W substituting for Al at the Σ7 (321)[-111] symmetric tilt grain boundary in CsCl-type NiAl, one solute atom per 0.92 nm²; r2SCAN (remark: not checked against measurements); segregation energy from a substitutional site in bulk NiAl (negative if bound) (most stable site): -0.44 eV